We ran ωB97M-V/SMD//B3LYP-D4 with no outer waters on [Fe(C2HO4)(H2O)4]⁺ dissolved in water (octahedral, quintet, ligand bound by 2 carboxyl O, protonated at carboxyl O; ligand, in any protonation state: oxalate) and found that its smallest Fe–O_carboxyl WBI is 0.12, its highest Fe–O(carboxyl) Wiberg bond order is 0.20, its smallest Wiberg bond order among the Fe–OH2 bonds is 0.15 and its largest Fe–water Wiberg bond order is 0.17.